{"compound": "alpha-BeO", "system": "K_i", "method": "HSE06", "distance from the K atom to its nearest neighbour, O (charge +1) [Å]": 2.11, "distance from the K atom to its nearest neighbour, O (charge 0) [Å]": 2.11}
{"compound": "cubic Sc2O3", "space_group": "Ia-3, No. 206", "system": "K_Sc, substitutional site 8a, coordination number 6 with O ligands, mean bond length at the site 2.12 Å", "method": "HSE06", "distance from the K atom to its nearest neighbour, O (charge -1) [Å]": 2.45, "displacement of the K atom from the lattice site (charge -1) [Å]": 0.07, "distance from the K atom to its nearest neighbour, O (charge -2) [Å]": 2.46, "displacement of the K atom from the lattice site (charge -2) [Å]": 0.01}
{"compound": "inverse spinel SnZn2O4", "space_group": "No. 91", "system": "substitutional K impurity at the Zn site, on the 4c site with 4 O neighbours at a mean 1.99 Å", "method": "r2SCAN", "distance from the K atom to its nearest neighbour, O (charge 0) [Å]": 2.30, "displacement of the K atom from the lattice site (charge 0) [Å]": 0.11, "distance from the K atom to its nearest neighbour, O (charge -1) [Å]": 2.30, "displacement of the K atom from the lattice site (charge -1) [Å]": 0.03}
{"compound": "ordered Mg0.5Zn0.5O", "space_group": "Pmc2_1, No. 26", "system": "K_i, ordered alloy", "method": "HSE06", "distance from the K atom to its nearest neighbour, O (charge +1) [Å]": 2.26}
{"compound": "cubic SrTiO3", "space_group": "Pm-3m, No. 221", "system": "K_Sr", "method": "HSE06", "remark": "the perfect host is probably unstable at 0 K; this charge state isn't settled", "distance from the K atom to its nearest neighbour, O (charge +1) [Å]": 2.73, "displacement of the K atom from the lattice site (charge +1) [Å]": 0.02}